1. Sn4SSe2Te (Pm): rev-vdW-DF2 average distance from the Sn site to its first coordination shell 2.771 Å